PET-OMat-S (machine-learned potential) run on Fe₃Ta [#225] finished: isotropic aggregate VS = 2.494 km s⁻¹, θD^el = 354.7 K
PET-OMat-S (machine-learned potential) run on Ce₂Ir₉La [#160] finished: isotropic aggregate VS = 1.898 km s⁻¹, θD^el = 241.5 K
MACE-MPA-0 (machine-learned potential) run on TiW₁₂Zr [#65] finished: isotropic aggregate VS = 2.597 km s⁻¹, θD^el = 341.1 K
DFT-PBEsol run on Ca₂O₆SnTi [#146] finished: isotropic aggregate VS = 3.634 km s⁻¹, θD^el = 519.0 K
SevenNet-l3i5 (machine-learned potential) run on Cd3HgTe2S2 [Cm] finished: isotropic aggregate VS = 1.451 km s⁻¹, θD^el = 154.6 K
PET-MAD-S 1.6+D3(BJ) (machine-learned potential) run on As₃Ca₂Cs₃Rb₂ [#44] finished: isotropic aggregate VS = 1.824 km s⁻¹, θD^el = 180.5 K
DFT-PBEsol run on F₄MgZn [#109] finished: isotropic aggregate VS = 3.226 km s⁻¹, θD^el = 479.8 K
DFT-PBE run on N₄Nb₃Ta [#5] finished: isotropic aggregate VS = 4.923 km s⁻¹, θD^el = 728.9 K
SevenNet-l3i5 (machine-learned potential) run on Ge₂HfO₈Sn [#2] finished: isotropic aggregate VS = 3.797 km s⁻¹, θD^el = 563.4 K
MACE-MPA-0 (machine-learned potential) run on CrF₆KRb [#216] finished: isotropic aggregate VS = 2.026 km s⁻¹, θD^el = 251.4 K
PET-OMAD-S (machine-learned potential) run on BaSr3S4 [Pm-3m] finished: isotropic aggregate VS = 2.756 km s⁻¹, θD^el = 299.6 K
PET-OMat-S (machine-learned potential) run on As₈CdZn₃ [#21] finished: isotropic aggregate VS = 1.994 km s⁻¹, θD^el = 230.9 K
DFT-PBEsol run on AlBiO₆Sc₂ [#146] finished: isotropic aggregate VS = 3.557 km s⁻¹, θD^el = 523.7 K
DFT-PBEsol run on strontium tellurite (SrTeO₃) [#11] finished: isotropic aggregate VS = 2.038 km s⁻¹, θD^el = 268.9 K
PET-MAD-S 1.6+D3(BJ) (machine-learned potential) run on Bi₂SSb₂Se₃Te₂ [#8] finished: isotropic aggregate VS = 1.625 km s⁻¹, θD^el = 174.3 K
DFT-PBEsol run on Al3InN4 [P-43m] finished: isotropic aggregate VS = 4.604 km s⁻¹, θD^el = 674.2 K